formula & space group & theory & remark & result \\
\hline
rhombohedral K$_{4}$CdAs$_{2}$ & R-3m, no. 166 & optB88-vdW & - & average electron effective mass 0.22 m0 \\
hexagonal TiCo$_{5}$ & P-62m, no. 189 & AM05 & doubtful & density of states within about 0.2 eV of the Fermi energy 1.147 states/eV per atom; spin polarisation of the electronic states near the Fermi level -46.09 %; maximum local spin moment 1.190 μB \\